First-principles data

Compound  Case  Method  Remark  ΔH_298 with respect to the isolated reactants [kJ/mol]
reactant complex of the gas-phase ligand exchange CoCp2 + Al(CH3)3 → Co(CH3)Cp + Al(CH3)2Cp  doublet state  PW6B95-D3(BJ)//ωB97X-D3(BJ)  not checked against measurements  -40.0
intermediate of the gas-phase protolysis Pt(MeCp)(CH3)2I + HI → Pt(MeCp)(CH3)I2 + CH4  S = 0, reacting bonds present: only the original Pt-C and the newly formed H-C  r²SCAN-D4//ωB97X-D3(BJ)  not checked against measurements  81.3
product complex of the gas-phase ligand exchange Ni(tmeda)Cl2 + Al(CH3)3 → Ni(tmeda)(CH3)Cl + Al(CH3)2Cl  triplet; tmeda: tetramethylethylenediamine  ωB97M-V//ωB97X-D3(BJ) (ωB97X-V for some structures)  not checked against measurements  -102.8
an intermediate of the gas-phase ligand exchange RuHCl(CO)3 + BH3 → RuH2(CO)3 + BH2Cl  singlet, with both the old and the new bonds  PW6B95-D3(BJ)//ωB97X-D3(BJ)  not checked against measurements  -152.3
reactant complex of the gas-phase ligand exchange Ni(tmeda)Cl2 + Al(CH3)3 → Ni(tmeda)(CH3)Cl + Al(CH3)2Cl  triplet; tmeda: tetramethylethylenediamine  PBE0-D3(BJ)//ωB97X-D3(BJ) (ωB97X-V for some structures)  not checked against measurements  -77.2
encounter complex in the gas-phase protolytic reaction of Ta(OH)₂F₃ with H₂O yielding Ta(OH)₃F₂ and HF  singlet spin state  PBE0-D3(BJ)//ωB97X-D3(BJ)  not checked against measurements  -65.5
reactant complex of the gas-phase abstraction Cu(P(CH3)3)Cp + O → Cu(P(CH2)(CH3)2)Cp + OH  triplet state  PW6B95-D3(BJ)//ωB97X-D3(BJ)  not checked against measurements  -145.9
the product complex of the gas-phase abstraction Zn(C2H5)2 + O → Zn(C2H4)(C2H5) + OH  triplet  ωB97M-V//ωB97X-D3(BJ)  not checked against measurements  -202.7
encounter complex in the gas-phase protolytic reaction of Al(CH₃)₃ with CH₃SH yielding Al(CH₃S)(CH₃)₂ and CH₄  singlet spin state  PBE0-D3(BJ)//ωB97X-D3(BJ)  not checked against measurements  -60.7
the product complex of the gas-phase reaction Hf(CH3)2Cp2 + Si(NH2)4 → Hf(CH3)2(NH2)Cp + Si(NH2)3(cyclo[CHCHCHCHCH])  singlet; second reactant: a molecular model of an amino group; surface modeled: silicon nitride  PW6B95-D3(BJ)//ωB97X-D3(BJ)  not checked against measurements  102.3
product complex of the gas-phase protolysis Mo(CH2CHCH2)Cp(CO)2 + CH3CH(CH3)OH → Mo(CH3CH(CH3)O)Cp(CO)2 + CH3CHCH2  singlet spin state  PBE0-D3(BJ)//ωB97X-D3(BJ)  not checked against measurements  16.6
reactant complex of the gas-phase oxidative addition Rh(C2H4)(acac) + HBr → RhH(C2H4)(acac)Br  singlet; acac: acetylacetonate  PBE0-D3(BJ)//ωB97X-D3(BJ)  not checked against measurements  -75.0